Simulation summary

Task: estimate the optB88-vdW//rev-vdW-DF2 result for the reaction Al(iPr-amd)Cl2* → AlCl2* + iPr-amd* on Al/Cu-terminated η2-CuAl(001) (axes b < c < a) (iPr-amd: N,N'-diisopropylacetamidinate) (remark: this method puts whole depositions too far uphill).
Answer: reaction energy for separately adsorbed reactants and products -0.11 eV

Task: estimate the RPBE//rev-vdW-DF2 result for the reaction CH3C(CH3)NCCHN* → CH3C(CH2)NCCHN* + H* on Co/Si-terminated CoSi2(110) (remark: not checked against measurements).
Answer: reaction energy for separately adsorbed reactants and products 0.58 eV

Q: What does RPBE//rev-vdW-DF2 give for the reaction Ru(CH3NC(CH3)NCH2)(Me-amd)* → Ru(Me-amd)* + CH3NC(CH3)NCH2* on Al/Ru-terminated RuAl(110) (Me-amd: N,N'-dimethylacetamidinate) (remark: this method puts whole depositions too far uphill)?
A: The reaction energy for separately adsorbed reactants and products is -0.40 eV.

Q: What does r²SCAN+rVV10//rev-vdW-DF2 give for HCOOH* → CHOH* + O* on Cp-precovered Ru(0001) (1.3 Cp/nm²) (supercell area of 1.59 nm²) (remark: not checked against measurements; an adsorbed state may be short-lived)?
A: The reaction energy for separately adsorbed reactants and products is -0.70 eV.

Task: estimate the rev-vdW-DF2 result for the reaction Ti(CH3CH(CH2)O)* → Ti* + CH3CH(CH2)O* on Si/Ti-terminated C54-TiSi2(131) (axes a < b < c) (remark: this method puts whole depositions too far uphill).
Answer: reaction energy for separately adsorbed reactants and products 0.40 eV

Task: estimate the r²SCAN+rVV10//rev-vdW-DF2 result for the reaction Zr(N(CH3)2)3(Cp)* + H* → Zr(N(CH3)2)2(Cp)* + HN(CH3)2* on Si-terminated ZrSi2(021) (axes c < a < b) (remark: this method puts whole depositions too far uphill).
Answer: reaction energy for separately adsorbed reactants and products -1.16 eV

Task: estimate the rev-vdW-DF2 result for decomposition of adsorbed Rh(C2H4)2 to adsorbed Rh(C2H4) and adsorbed C2H4 on the Rh(100) surface (remark: this method puts whole depositions too far uphill).
Answer: reaction energy for separately adsorbed reactants and products -0.01 eV

Q: What does r²SCAN+rVV10 give for the etch step O2(g) → 2 O (each on 3 Ti) (O2 breaking its O-O bond) on bare TiN(111), ending in Ti (0.93 nm² cell) (remark: not checked against measurements; its electronic state is in doubt; r2SCAN+rVV10's magnetism here may be an artefact)?
A: The reaction energy referenced to the separated reactants is -11.57 eV.